Simulation summary

formula; symmetry; case; method; elastic strain energy [meV atom⁻¹]; uniaxial stress (+ tensile, − compressive) [GPa]
ordered GaP₀.₂₅As₀.₇₅; Amm2; +3.6% uniaxial deformation along [100]; GFN1-xTB (tight binding); 7.214; 2.677